Computed values

* CaHgO₂ in R3̄m: r2SCAN relative change in cell parameter a (%) for a relative volume change of 1% 0.47, Δc/c (%) per 1% ΔV/V 0.06
* La₂YIn₃Te₆ in C2/m: r2SCAN+rVV10 and r2SCAN hole Fröhlich coupling constant 0.747, polaron binding energy Ep (holes) 12 meV, hole polaron effective mass 0.22 m₀, average LO phonon energy 16 meV
* Ba₄Mn₃O₁₀ in Cmce: r2SCAN+U highest lattice vibrational frequency 746 1/cm, first moment of the normalized phonon density of states 320 1/cm, ΘD from the first moment of the phonon DOS 614 K, maximum phonon gap 0 1/cm, ZPE 59.6 meV/atom, specific heat capacity at constant volume cV (T = 298 K) 0.387 kJ/(kg K)
* TiVO₃ in R3̄: r2SCAN+U nearest-neighbour Ti–O distance 1.89 Å, nearest-neighbour V–O distance 2.11 Å
* Ba₂ZrTiO₆ in Fm3̄m: r2SCAN (remark: without LO-TO splitting) highest Γ-point phonon frequency 779 1/cm
* Ti₃Ni₄Bi₄ in I4̄2m, T/K = 300: r2SCAN phonon frequency below which 50% of the heat is carried for a grain size of 100 nm 56 1/cm, phonon frequency below which 90% of the heat is carried for a grain size of 100 nm 112 1/cm
* Rb₂GeSi₃O₉ in P6₃/m, T/K = 600: r2SCAN κL 2.5 W/(m·K), kL (no isotope scattering) 2.5 W/(m·K), polycrystalline lattice thermal conductivity (100 nm grain size) 2.2 W/(m·K), lattice thermal diffusivity 0.89 mm²/s, constant-volume heat capacity 2.76 MJ/(m³ K), anharmonic linewidth/frequency (heat-capacity-weighted, %) 3.6
* CuSnAsS₄ in Imma, positive charge carriers (holes): r2SCAN with spin–orbit coupling (remark: The undoped crystal's own electrons and holes change the coefficient by 10 μV/K or more up to 10¹⁸ per cm³ at 300 K, up to 10¹⁹ at 600 K and up to 10²⁰ at 900 K, and the second set's often at heavier doping and lower temperature too. Those values, of which some even have their sign reversed, hang on the gap, and on giving electrons and holes the same relaxation time. r2SCAN usually makes a gap too narrow. HSE06 gives these bands a gap of 0.66 eV) thermopower at 300 K for a doping level of 1e+18 cm⁻³ 597 μV K⁻¹, thermopower at 300 K for a doping level of 1e+19 cm⁻³ 428 μV K⁻¹, thermopower at 300 K for a doping level of 1e+20 cm⁻³ 236 μV K⁻¹, thermopower at 300 K for a doping level of 1e+21 cm⁻³ 68 μV K⁻¹
* Ni2In-type calcium dihydride: r2SCAN (remark: has imaginary modes; without LO-TO splitting) highest Γ-point phonon frequency 1183 1/cm
* Hf₆Al₂N in Fm3̄m: r2SCAN mean phonon frequency ⟨ω⟩ for Hf atoms 111 1/cm, mean phonon frequency ⟨ω⟩ for Al atoms 245 1/cm, mean phonon frequency ⟨ω⟩ for N atoms 475 1/cm
* Ba5SrO6 in C2/m: r2SCAN hole Fröhlich coupling constant 5.1, Frohlich parameter (electron) 2.9
* BaGeSe₃ in Cmce: r2SCAN+rVV10 vib. free energy (50 K) 23 meV/atom, vib. free energy (100 K) 16 meV/atom, vib. free energy (200 K) -11 meV/atom, vib. free energy (298 K) -49 meV/atom, vib. free energy (600 K) -210 meV/atom, vib. free energy (1000 K) -483 meV/atom
* SrYCuTe₃ in Cmcm: r2SCAN and r2SCAN+rVV10 maximum polar LO phonon wavenumber 195 1/cm
* Zn2SnSe4 in I-4: r2SCAN and r2SCAN+rVV10 maximum Pockels coefficient r_max 5.12 pm/V, largest EO figure of merit n³r 99.8 pm/V, max. EO figure of merit n³r/εr (εr parallel to the field) 9.60 pm/V
* marcasite-type ruthenium ditelluride: r2SCAN direction-averaged coefficient of linear thermal expansion (CLTE) at 300 K 7.5 10⁻⁶/K, mean CLTE, 300 K to 1000 K 7.9 10⁻⁶/K, αL (full QHA, 300 K) 7.8 10⁻⁶/K, thermodynamic Gruneisen parameter (300 K) 1.51, thermal pressure coefficient at 300 K 2.6 MPa/K, ΔVZP/V_static 0.31 % of volume
* CGSe (CuGaSe₂) in P3m1: r2SCAN with spin–orbit coupling (remark: The undoped crystal's own electrons and holes change the coefficient by 10 μV/K or more up to 10²⁰ per cm³ at 300 K, up to 10²¹ at 600 K and up to 10²¹ at 900 K, and the second set's often at heavier doping and lower temperature too. Those values, of which some even have their sign reversed, hang on the overlap, and on giving electrons and holes the same relaxation time. r2SCAN can close a real gap. HSE06 gives these bands no gap) σ/τ (undoped, 300 K) 20 ×10¹⁸ per Ω m s, σ/τ (undoped, 600 K) 25 ×10¹⁸ per Ω m s, σ/τ (undoped, 900 K) 31 ×10¹⁸ per Ω m s
* MgPd5P in P4/mmm: r2SCAN thermal expansion coefficient along the a axis at 300 K 11.5 10⁻⁶/K, linear thermal expansion coefficient αb at 300 K 11.5 10⁻⁶/K, c-axis CTE at 300 K 11.7 10⁻⁶/K
* Mg2Cd2TeSe3 in C2: r2SCAN and r2SCAN+rVV10 maximum polar LO phonon wavenumber 313 1/cm
* BaSnV₂O₈ in C2/m: r2SCAN (remark: without LO-TO splitting) highest Γ-point phonon frequency 960 1/cm
* Rb₂Cu₂TiS₄ in P4₂/mcm, T/K = 600: r2SCAN a-axis lattice thermal conductivity 1.1 W/(m·K), lattice thermal conductivity κl in the b direction 1.1 W/(m·K), lattice part of the thermal conductivity along c 0.67 W/(m·K)
* GeAs₄Se₈ in F4̄3m: r2SCAN+rVV10 (remark: without LO-TO splitting) highest Γ-point phonon frequency 262 1/cm
* Sr2CrVO6 in Fm-3m: r2SCAN+U vib. free energy (50 K) 63 meV/atom, vib. free energy (100 K) 62 meV/atom, vib. free energy (200 K) 52 meV/atom, vib. free energy (298 K) 36 meV/atom, vib. free energy (600 K) -52 meV/atom, vib. free energy (1000 K) -225 meV/atom
* RbScO2 in P63/mmc, at 300 K: r2SCAN phonon frequency below which 50% of the heat is carried 91 1/cm, phonon frequency below which 90% of the heat is carried 257 1/cm
* La3YO6 in R-3: r2SCAN dν/dP of the highest-wavenumber mode 5.4 cm-1/GPa, Grüneisen parameter of the highest-frequency mode 1.21, minimum Grüneisen coefficient of vibrational modes with wavenumbers of at least 50 cm-1 -0.7, bulk modulus 125 GPa
* Ga₂AlCrS₆ in C2/c, T/K = 300: r2SCAN a-axis lattice thermal conductivity 5.3 W/(m·K), lattice thermal conductivity κl in the b direction 5.7 W/(m·K), lattice part of the thermal conductivity along c 8.0 W/(m·K)
* η2-CuAl: r2SCAN free-carrier plasma frequency 6.8 eV, root-mean-square Fermi velocity 1.12 ×10⁶ m/s, Allen–Dynes logarithmically averaged phonon energy 23 meV, λ-weighted rms phonon frequency √⟨ω²⟩ 27 meV, λ⟨(ħω)²⟩ 150 meV², phonon energy at which the cumulative electron-phonon coupling λ(ω) reaches half its total 23 meV
* MnZr(BO₃)₂ in R3̄, T/K = 600: r2SCAN+U κL along a in a single 100 nm grain 3.3 W/(m·K), lattice thermal conductivity κL of an individual 100 nm crystallite along the b axis 3.3 W/(m·K), lattice thermal conductivity along the c axis within a single 100 nm grain 2.1 W/(m·K)
* ZnFe₂F₆ in P4₂/mnm, T/K = 300: r2SCAN+U phonon frequency below which 50% of the heat is carried for a grain size of 100 nm 88 1/cm, phonon frequency below which 90% of the heat is carried for a grain size of 100 nm 198 1/cm
* zinc-blende GaP in F-43m, holes: PBEsol on HSE06 bands with spin–orbit coupling (remark: The power factor isn't converged with the carriers' mesh of wavevectors) drift mobility at 300 K 270 cm²/Vs, weighted mobility (T = 300 K) 220 cm²/Vs, diffusion coefficient D at 300 K 7.0 cm²/s, transport lifetime τtr at 300 K 75 fs, percentage of resistivity due to acoustic-phonon scattering, rounded to the nearest 5 percent 25, conductivity effective mass at 300 K 0.49 m₀
* CdGa₄As₄S in R3m: r2SCAN with spin–orbit coupling (remark: The undoped crystal's own electrons and holes change the coefficient by 10 μV/K or more up to 10¹⁸ per cm³ at 900 K, and the second set's often at heavier doping and lower temperature too. Those values hang on the gap, and on giving electrons and holes the same relaxation time. r2SCAN usually makes a gap too narrow. HSE06 gives these bands a gap of 1.17 eV) a-axis electrical conductivity per relaxation time σ/τ of the undoped material at 600 K 0.0016 ×10¹⁸ per Ω m s, a-axis electrical conductivity per relaxation time σ/τ of the undoped material at 900 K 0.035 ×10¹⁸ per Ω m s, ratio of c-axis electrical conductivity to relaxation time at 600 K without doping 0.0011 ×10¹⁸ per Ω m s, ratio of c-axis electrical conductivity to relaxation time at 900 K without doping 0.024 ×10¹⁸ per Ω m s
* BaAu₂SnSeS₃ in P1, conduction-band electrons: HSE06 with spin–orbit coupling thermopower at 900 K for a doping level of 1e+18 cm⁻³ -552 μV K⁻¹, thermopower at 900 K for a doping level of 1e+19 cm⁻³ -357 μV K⁻¹, thermopower at 900 K for a doping level of 1e+20 cm⁻³ -187 μV K⁻¹, thermopower at 900 K for a doping level of 1e+21 cm⁻³ -89 μV K⁻¹
* Sc3MgC in Pm-3m: r2SCAN (remark: without LO-TO splitting) highest Γ-point phonon frequency 376 1/cm